First-principles data

[r²SCAN] HfNZr2 (space group Immm): Hf 5d partial density of states at the Fermi level per eV per Hf atom = 0.47, Zr 4d partial density of states at the Fermi level per eV per Zr atom = 0.58, N 2p partial density of states at the Fermi level per eV per N atom = 0.049
[r²SCAN] Ag4BaLi8 (space group I4/mmm): Re(ε) at 633 nm = -13, imaginary part of the dielectric function at 633 nm = 5.1
[r2SCAN+U shifted to the HSE06 gap] Sr2GdWO6 (space group C2/m): RI (long-wavelength limit) = 2.14, high-frequency dielectric constant ε_∞ = 4.58, real part of the complex refractive index at 589 nm = 2.23, Δn(λ → ∞) = 0.044, double refraction for 589 nm light = 0.081, direct optical absorption onset E_onset at 1 μm⁻¹ = 2.63 eV
[r²SCAN] CoCuPd3 (space group C2/m): shortest Co–Co bond length = 2.43 Å, closest Co–Pd contact distance = 2.53 Å, shortest Cu–Cu bond length = 2.59 Å, closest Pd–Cu contact distance = 2.60 Å